DFT results

When C on O's site next to F on O's site in alpha-quartz SiO2 (space group P3221) is calculated with HSE (remark: C_O–F_O(-1) has rearranged away from the named sites), the E_bind ((C_{O}–F_{O})⁻ formed from C_{O}⁰ + F_{O}⁻, energy cost of separating the pair) is 5.04 eV.